a-Si-H-N (35 at.% H and 29 at.% N, balance Si, ρ = 2.274 g/cm³); r2SCAN+rVV10 (remark: a learned potential made the glass; this method failed its lab check; its conductivities tend to be low); Allen-Feldman thermal conductivity (600 K) 0.973 W/(m K)
a-La<sub>0.41</sub>Si<sub>0.4</sub>Zr<sub>0.19</sub>O<sub>1.795</sub>; r2SCAN+rVV10 (remark: a learned potential made the glass; this method failed its lab check; its conductivities tend to be low); Allen-Feldman thermal conductivity (600 K) 0.759 W/(m K)
a-As<sub>0.17</sub>Sb<sub>0.23</sub>P<sub>0.09</sub>Se<sub>0.51</sub>; r2SCAN+rVV10 (remark: a learned potential made the glass; this method failed its lab check; its conductivities tend to be low); Allen-Feldman thermal conductivity (600 K) 0.161 W/(m K)
amorphous Al61Ti29La10 oxide; r2SCAN+rVV10 (remark: a learned potential made the glass; this method failed its lab check; its conductivities tend to be low); Allen-Feldman thermal conductivity (600 K) 1.48 W/(m K)
a-B-N-H (32 at.% N and 31 at.% H, balance B, ρ = 2.405 g/cm³); r2SCAN+rVV10 (remark: a learned potential made the glass; the glass is under strong stress; this method failed its lab check; its conductivities tend to be low); Allen-Feldman thermal conductivity (100 K) 0.430 W/(m K); Allen-Feldman thermal conductivity (150 K) 0.752 W/(m K); Allen-Feldman thermal conductivity (200 K) 1.05 W/(m K); Allen-Feldman thermal conductivity (250 K) 1.30 W/(m K); Allen-Feldman thermal conductivity (400 K) 1.82 W/(m K); Allen-Feldman thermal conductivity (500 K) 2.04 W/(m K)
a-Ta<sub>0.72</sub>Hf<sub>0.15</sub>Zr<sub>0.13</sub>O<sub>2.36</sub>; r2SCAN+rVV10 (remark: a learned potential made the glass; this method failed its lab check; its conductivities tend to be low); Allen-Feldman thermal conductivity (100 K) 0.375 W/(m K); Allen-Feldman thermal conductivity (150 K) 0.509 W/(m K); Allen-Feldman thermal conductivity (200 K) 0.606 W/(m K); Allen-Feldman thermal conductivity (250 K) 0.678 W/(m K); Allen-Feldman thermal conductivity (400 K) 0.799 W/(m K); Allen-Feldman thermal conductivity (500 K) 0.840 W/(m K)
a-B-N-H (46 at.% N and 8 at.% H, balance B, ρ = 2.595 g/cm³); r2SCAN+rVV10 (remark: a learned potential made the glass; this method failed its lab check; its conductivities tend to be low); Allen-Feldman thermal conductivity (100 K) 0.442 W/(m K); Allen-Feldman thermal conductivity (150 K) 0.794 W/(m K); Allen-Feldman thermal conductivity (200 K) 1.15 W/(m K); Allen-Feldman thermal conductivity (250 K) 1.46 W/(m K); Allen-Feldman thermal conductivity (400 K) 2.15 W/(m K); Allen-Feldman thermal conductivity (500 K) 2.43 W/(m K)
a-Zr<sub>0.87</sub>Ti<sub>0.13</sub>O<sub>2</sub>; r2SCAN+rVV10 (remark: a learned potential made the glass; this method failed its lab check; its conductivities tend to be low); Allen-Feldman thermal conductivity (600 K) 1.28 W/(m K)
a-MgSiO<sub>x</sub>N<sub>y</sub> (Mg:Si = 50:50, O:N = 60:40); r2SCAN+rVV10 (remark: a learned potential made the glass; this method failed its lab check; its conductivities tend to be low); Allen-Feldman thermal conductivity (600 K) 1.47 W/(m K)
a-Hf<sub>0.4</sub>La<sub>0.25</sub>Ta<sub>0.23</sub>Sr<sub>0.12</sub>O<sub>1.87</sub>; r2SCAN+rVV10 (remark: a learned potential made the glass; this method failed its lab check; its conductivities tend to be low); Allen-Feldman thermal conductivity (100 K) 0.377 W/(m K); Allen-Feldman thermal conductivity (150 K) 0.502 W/(m K); Allen-Feldman thermal conductivity (200 K) 0.593 W/(m K); Allen-Feldman thermal conductivity (250 K) 0.658 W/(m K); Allen-Feldman thermal conductivity (400 K) 0.762 W/(m K); Allen-Feldman thermal conductivity (500 K) 0.794 W/(m K)
a-C-H-Si-N (18 at.% H, 13 at.% Si and 6 at.% N, balance C, ρ = 2.643 g/cm³); r2SCAN+rVV10 (remark: a learned potential made the glass; the glass is under strong stress; this method failed its lab check; its conductivities tend to be low); Allen-Feldman thermal conductivity (600 K) 1.84 W/(m K)
a-SiSrAlZrO<sub>x</sub>N<sub>y</sub> (Si:Sr:Al:Zr = 28:26:23:23, O:N = 56:44); r2SCAN+rVV10 (remark: a learned potential made the glass; this method failed its lab check; its conductivities tend to be low); Allen-Feldman thermal conductivity (600 K) 0.863 W/(m K)
a-In<sub>0.39</sub>Sn<sub>0.39</sub>Ge<sub>0.22</sub>O<sub>1.805</sub>; r2SCAN+rVV10 (remark: a learned potential made the glass; this method failed its lab check; its conductivities tend to be low); Allen-Feldman thermal conductivity (100 K) 0.415 W/(m K); Allen-Feldman thermal conductivity (150 K) 0.546 W/(m K); Allen-Feldman thermal conductivity (200 K) 0.636 W/(m K); Allen-Feldman thermal conductivity (250 K) 0.698 W/(m K); Allen-Feldman thermal conductivity (400 K) 0.796 W/(m K); Allen-Feldman thermal conductivity (500 K) 0.825 W/(m K)
a-Ge<sub>0.28</sub>Si<sub>0.1</sub>As<sub>0.1</sub>Se<sub>0.52</sub>; r2SCAN+rVV10 (remark: a learned potential made the glass; this method failed its lab check; its conductivities tend to be low); Allen-Feldman thermal conductivity (600 K) 0.162 W/(m K)
amorphous In59Al33Si8 oxide; r2SCAN+rVV10 (remark: a learned potential made the glass; this method failed its lab check; its conductivities tend to be low); Allen-Feldman thermal conductivity (600 K) 0.887 W/(m K)
a-Ge–Se (30 at.% Ge and 70 at.% Se); r2SCAN+rVV10 (remark: a learned potential made the glass; this method failed its lab check; its conductivities tend to be low); Allen-Feldman thermal conductivity (600 K) 0.150 W/(m K)
a-Al<sub>0.7</sub>Sr<sub>0.3</sub>O<sub>1.35</sub>; r2SCAN+rVV10 (remark: a learned potential made the glass; this method failed its lab check; its conductivities tend to be low); Allen-Feldman thermal conductivity (600 K) 1.08 W/(m K)
a-Zr<sub>0.41</sub>Ti<sub>0.25</sub>La<sub>0.23</sub>Sr<sub>0.11</sub>O<sub>1.775</sub>; r2SCAN+rVV10 (remark: a learned potential made the glass; this method failed its lab check; its conductivities tend to be low); Allen-Feldman thermal conductivity (100 K) 0.419 W/(m K); Allen-Feldman thermal conductivity (150 K) 0.581 W/(m K); Allen-Feldman thermal conductivity (200 K) 0.697 W/(m K); Allen-Feldman thermal conductivity (250 K) 0.778 W/(m K); Allen-Feldman thermal conductivity (400 K) 0.907 W/(m K); Allen-Feldman thermal conductivity (500 K) 0.946 W/(m K)
amorphous As11Se89; r2SCAN+rVV10 (remark: a learned potential made the glass; this method failed its lab check; its conductivities tend to be low); Allen-Feldman thermal conductivity (100 K) 0.126 W/(m K); Allen-Feldman thermal conductivity (150 K) 0.132 W/(m K); Allen-Feldman thermal conductivity (200 K) 0.135 W/(m K); Allen-Feldman thermal conductivity (250 K) 0.137 W/(m K); Allen-Feldman thermal conductivity (400 K) 0.138 W/(m K); Allen-Feldman thermal conductivity (500 K) 0.139 W/(m K)
a-Ge<sub>0.13</sub>Te<sub>0.08</sub>Se<sub>0.53</sub>S<sub>0.26</sub>; r2SCAN+rVV10 (remark: a learned potential made the glass; this method failed its lab check; its conductivities tend to be low); Allen-Feldman thermal conductivity (600 K) 0.119 W/(m K)
amorphous Si64Al27Ca9 oxynitride with 23% N; r2SCAN+rVV10 (remark: a learned potential made the glass; this method failed its lab check; its conductivities tend to be low); Allen-Feldman thermal conductivity (600 K) 1.27 W/(m K)
a-Al<sub>0.53</sub>Hf<sub>0.36</sub>Si<sub>0.11</sub>O<sub>1.735</sub>; r2SCAN+rVV10 (remark: a learned potential made the glass; this method failed its lab check; its conductivities tend to be low); Allen-Feldman thermal conductivity (600 K) 1.08 W/(m K)
a-Ge<sub>0.3</sub>As<sub>0.39</sub>Se<sub>0.31</sub>; r2SCAN+rVV10 (remark: a learned potential made the glass; this method failed its lab check; its conductivities tend to be low); Allen-Feldman thermal conductivity (600 K) 0.187 W/(m K)
a-Ga<sub>0.3</sub>Ge<sub>0.38</sub>Te<sub>0.32</sub>; r2SCAN+rVV10 (remark: a learned potential made the glass; this method failed its lab check; its conductivities tend to be low); Allen-Feldman thermal conductivity (100 K) 0.197 W/(m K); Allen-Feldman thermal conductivity (150 K) 0.213 W/(m K); Allen-Feldman thermal conductivity (200 K) 0.219 W/(m K); Allen-Feldman thermal conductivity (250 K) 0.223 W/(m K); Allen-Feldman thermal conductivity (400 K) 0.227 W/(m K); Allen-Feldman thermal conductivity (500 K) 0.228 W/(m K)